Computed values

| compound | symmetry | case | functional | remark | result |
|---|---|---|---|---|---|
| bare hexagonal La₂O₃(0001) | - | ordered monolayer of the amine C8H19N (R-NH2 → RNH2*, R = octyl), molecular coverage 3.74 nm⁻², 2 per periodic cell | r2SCAN+rVV10 on rev-vdW-DF2 geometries | this kind of calculation missed its lab check; such changes were mostly too negative | work function shift ΔΦ on coating (vacuum-level step, excluding band bending) -1.12 eV |
| decomposition of chemisorbed or physisorbed SiCl₃I to surface-bound SiCl₃ and I on Si/Ti-terminated Ti₅Si₃(0001) | - | - | rev-vdW-DF2 | the program warned about an electronic state; it probably has a faster way to split | breaking Si-I bond distance at the TS 3.48 angstrom; imaginary frequency of the transition state (magnitude, rigid slab) 44 cm⁻¹; net adsorbate charge at the transition state from Bader analysis -1.32 e; zero-point energy correction to the forward activation energy -0.01 eV |
| OH-terminated amorphous SiO₂ (4.1 OH nm⁻²) | - | band of the O-H stretch of weakly hydrogen-bonded OH bonded to Si (one mode per cell) at the reacting site before the step O-H* + O-Ru(EtCp)* → (O)2Ru* + EtCpH (earlier: Ru(EtCp)(dmpd) binds at O-H and loses dmpd as Hdmpd; dmpd = 2,4-dimethylpentadienyl), slab model with a cell area of 1.5 nm² | r2SCAN+rVV10 | such values missed their lab check in r2SCAN+rVV10; one small patch, and a learned potential made the glass; rough for a hydrogen-bonded group | band position with Morse anharmonic correction 3554 cm⁻¹ |
| ruthenium(0001) carrying a quarter monolayer of oxygen in hcp hollows, (2×2) | - | band of the antisymmetric deformation of CH3 bonded to Pt (4 modes per cell) at the reacting site after the step Pt(MeCp)Me3 → Pt(MeCp)Me2* + Me*, slab model with a cell area of 1.0 nm² | r2SCAN+rVV10 | such values missed their lab check in r2SCAN+rVV10; the product may have lower forms | intensity-weighted band center in the harmonic approximation 1444 cm⁻¹; harmonic frequency ω of the deuterated analog (D for H) 1046 cm⁻¹ |
| CuAu-I GaAlAs₂ | - | iron interstitial defect (Feᵢ), ordered phase of the alloy | r2SCAN with HSE06 band edges | a lower state may be missing | minimum stable charge q_min 0.00 e |
| trigonal intermetallic Ni₂Al₃ | P-3m1 | vanadium diffusion by exchange with a vacancy, substituting for Ni, as a complex with a vacant Ni site | PBEsol on r2SCAN geometries | not checked against measurements; an upper bound; activation energies built on it missed their lab check | migration energy in the (001) plane 2.48 eV; upper bound on the barrier to 3D long-range migration, Em 3.35 eV; highest saddle-point energy for solute jumps, relative to the most stable solute–vacancy pair 1.87 eV |
| clean amorphous HfO₂ | - | surface Hf atom (bonded to 5 O, and to O of the adsorbate; 1.9 Å below the adsorbate-free surface's top heavy atom) beside reacted MeOH (split into CH3O (on Hf) and H (on O)), surface coverage 0.84 nm⁻² | PBEsol ΔSCF on r2SCAN+rVV10 geometries | its lab check passed, but had no case like this; one small patch, and a learned potential made the glass; its calibration, in a metal, may not carry over; other products may be lower; less sure for a transition metal in a compound | binding energy Eb of the hafnium 4f7/2 level with respect to the vacuum level of the surface without adsorbates (calibrated to one measured line) 21.04 eV |
| wurtzite aluminium nitride | P6₃mc | substitutional palladium on the aluminum site (Pd_Al), spin-polarized, total moment 2 μB at charge state -1 and 1 μB at charge state -2 | HSE06 | such energies were too low in their lab check | Eem for electron capture at q = -1 (vertical, if radiative) 1.46 eV; Franck-Condon photoionization energy for electron release from charge -2 2.75 eV; vertical emission energy for radiative hole capture at charge state -2 2.85 eV; optical ionization energy (vertical) for hole detrapping from charge -1 4.13 eV |